Simulation summary

r2SCAN+rVV10 predicts that the band of the Si-N stretch of NH2 bonded to Si (mixed with the motion of the slab's own bonds; the higher in wavenumber of 2 such; 3 modes per cell) at the reacting site after the step Ru(dmbd)(CO)3 → Ru(dmbd)(CO)2* + CO (dmbd = 2,3-dimethylbutadiene) on (0001)-oriented β-Si3N4 with 6.0 NH2 and 6.0 NH surface species per nm² (1.5 nm² supercell) (remark: such values missed their lab check in r2SCAN+rVV10; the product may have lower forms) has a lowest harmonic frequency in the band of 864 cm^-1 and a highest harmonic frequency in the band of 880 cm^-1.

r2SCAN+rVV10 predicts that the band of the antisymmetric deformation of CH3 bonded to Si (6 modes per cell) at the reacting site before the step O-SiMe3* + AlMe3 → O-AlMe2* + SiMe4 (earlier: SiMe3(NMe2) binds at O-H and loses NMe2 as HNMe2) on α-cristobalite SiO2(101) surface with 4.9 single silanol groups per nm² (1.6 nm² supercell) (remark: such values missed their lab check in r2SCAN+rVV10) has a lowest harmonic frequency in the band of 1434 cm^-1, a highest harmonic frequency in the band of 1465 cm^-1, a vibrational wavenumber (harmonic, probing field normal to the surface) of 1460 cm^-1 and a harmonic frequency ω as probed by a surface-parallel IR field of 1448 cm^-1.